Compound, Symmetry, Case, Method, Remark, Result, experimental value
MgCaZn3O5, #44, -, SG4, -, mean electronic relative permittivity 4.207; long-wavelength refractive index (mean over directions) 2.051, -
Be4SeO3, P-43m, -, r2SCAN+D4, -, mean electronic relative permittivity 3.874; long-wavelength refractive index (mean over directions) 1.968; birefringence (extraordinary less ordinary index) 0.000, -
Y2B2O4SeS, #8, -, GGA-PBEsol, -, mean electronic relative permittivity 4.149; long-wavelength refractive index (mean over directions) 2.037, -
Cs2Na2Mg4SbAs3, #107, "biaxial ε∥ = -3.6%, (001) plane", GGA-PBEsol, doubtful, mean electronic relative permittivity 7.568; long-wavelength refractive index (mean over directions) 2.751, -
CdSnO3, #11, -, LDA, doubtful, mean electronic relative permittivity 4.646; long-wavelength refractive index (mean over directions) 2.155, -
ZnCdSn3O8, Cm, +1% uniaxial strain along [010], GGA-PBEsol, doubtful, mean electronic relative permittivity 4.485; long-wavelength refractive index (mean over directions) 2.118, -
rock-salt PbTe, -, "+2.25% strain along the [110] axis, no transverse cell relaxation", GGA-PBEsol, doubtful, mean electronic relative permittivity 29.22; long-wavelength refractive index (mean over directions) 5.405, "unstrained PbTe (Fm-3m): electronic permittivity 32.8 (low temperature), refractive index 5.63 (long-wavelength electronic limit)"
Ca2LaNbO6, #87, -, GGA-PBEsol, -, mean electronic relative permittivity 4.834; long-wavelength refractive index (mean over directions) 2.199; birefringence (extraordinary less ordinary index) 0.036, -
SrV2PdS8, P-3, -, GGA-PBEsol, doubtful, mean electronic relative permittivity 16.98; long-wavelength refractive index (mean over directions) 4.121, -
Cs5RbAu2Br4, #5, -, r²SCAN, -, mean electronic relative permittivity 2.792; long-wavelength refractive index (mean over directions) 1.671, -
BeCd3S3Se, #156, at a pressure of 1 GPa, GGA-PBEsol, doubtful, mean electronic relative permittivity 6.394; long-wavelength refractive index (mean over directions) 2.529, -
ordered Cd0.75Zn0.25Te, #160, -, r²SCAN, doubtful, mean electronic relative permittivity 7.664; long-wavelength refractive index (mean over directions) 2.768, -
BaMgSbH, #156, -, r2SCAN+D3(BJ), -, mean electronic relative permittivity 7.780; long-wavelength refractive index (mean over directions) 2.789; birefringence (extraordinary less ordinary index) -0.164, -
InGaS2Te, #9, -, r2SCAN+D3(BJ), -, mean electronic relative permittivity 5.639; long-wavelength refractive index (mean over directions) 2.375, -
Si3P4, P31c, -, GGA-PBEsol, doubtful, mean electronic relative permittivity 15.12; long-wavelength refractive index (mean over directions) 3.888, -
Ca2Y2AgAuTe6, #38, "biaxial ε∥ = -1%, (001) plane", GGA-PBEsol, doubtful, mean electronic relative permittivity 11.63; long-wavelength refractive index (mean over directions) 3.411, -
Ga3AlBP5, #160, -, GGA-PBEsol, doubtful, mean electronic relative permittivity 10.21; long-wavelength refractive index (mean over directions) 3.195, -
wurtz-stannite Cu2ZnSiS4, -, -, r2SCAN+D4, -, mean electronic relative permittivity 6.695; long-wavelength refractive index (mean over directions) 2.587, -
Mg2PbSe4, #121, -, r²SCAN, doubtful, mean electronic relative permittivity 6.654; long-wavelength refractive index (mean over directions) 2.580, -
CsRb2InBr4, #10, [010] axis strained uniaxially by +2.4%, r²SCAN, -, mean electronic relative permittivity 2.892; long-wavelength refractive index (mean over directions) 1.701, -
Zn4SeS2Te, #8, -, GGA-PBEsol, doubtful, mean electronic relative permittivity 7.188; long-wavelength refractive index (mean over directions) 2.681, -
GaAlSb2, Pmm2, -, GGA-PBEsol, doubtful: two programs disagree under PBEsol, mean electronic relative permittivity 14.81; long-wavelength refractive index (mean over directions) 3.849, -
CsScSTe, #160, -, GGA-PBEsol, doubtful, mean electronic relative permittivity 8.024; long-wavelength refractive index (mean over directions) 2.833, -
ordered Rb0.5K0.5O, #15, -, GGA-PBEsol, -, mean electronic relative permittivity 2.743; long-wavelength refractive index (mean over directions) 1.656, -